First-principles data

* ordered Hf0.75Zr0.25C [R-3m, rhombohedral]: PBE lattice constant a 3.302 Å, lattice constant c 32.35 Å